DFT results

formula; space group; method; result
MgHf; No. 164; DFT (r2SCAN); "Hf 5d electron count per atom (filled states) 3.2; Hf 5d-band center vs. EF (occupied states) -1.65 eV"
SrRhAuGa2; No. 129; DFT (r2SCAN); "Rh 4d electron count per atom (filled states) 8.5; Rh 4d-band center vs. EF (occupied states) -2.25 eV; Au 5d electron count per atom (filled states) 9.6; Au 5d-band center vs. EF (occupied states) -5.13 eV; Ga 4s electron count per atom (filled states) 1.3; Ga 4s-band center vs. EF (occupied states) -6.37 eV"
Sc5Al2Bi2; No. 64; DFT (r2SCAN); "Sc 3d electron count per atom (filled states) 1.8; Sc 3d-band center vs. EF (occupied states) -1.53 eV; Al 3p electron count per atom (filled states) 2.8; Al 3p-band center vs. EF (occupied states) -1.80 eV; Bi 6s electron count per atom (filled states) 1.7; Bi 6s-band center vs. EF (occupied states) -11.18 eV"
Ba3CaSi2O8; No. 164; DFT (r2SCAN); "Ba 5p electron count per atom (filled states) 5.9; occupied Ba 5p band center relative to the valence band maximum -10.61 eV; Si 3p electron count per atom (filled states) 0.9; occupied Si 3p band center relative to the valence band maximum -3.36 eV; O 2p electron count per atom (filled states) 5.3; occupied O 2p band center relative to the valence band maximum -1.89 eV"
Sc5InAl2; No. 140; DFT (r2SCAN); "Sc 3d electron count per atom (filled states) 1.7; Sc 3d-band center vs. EF (occupied states) -1.19 eV; In 5s electron count per atom (filled states) 1.3; In 5s-band center vs. EF (occupied states) -5.75 eV; In 5p electron count per atom (filled states) 3.0; In 5p-band center vs. EF (occupied states) -1.69 eV"
Ag3Au4In; No. 139; DFT (r2SCAN); "In 5p electron count per atom (filled states) 2.4; In 5p-band center vs. EF (occupied states) -4.13 eV"
Ag2SnSiS4; No. 31; DFT (r2SCAN); "S 3p electron count per atom (filled states) 4.7; occupied S 3p band center relative to the valence band maximum -3.15 eV"
K2PbS2; No. 14; r2SCAN+rVV10; "K 3p electron count per atom (filled states) 6.0; occupied K 3p band center relative to the valence band maximum -13.51 eV; Pb 6s electron count per atom (filled states) 1.8; occupied Pb 6s band center relative to the valence band maximum -7.09 eV; Pb 6p electron count per atom (filled states) 1.8; S 3p electron count per atom (filled states) 5.0"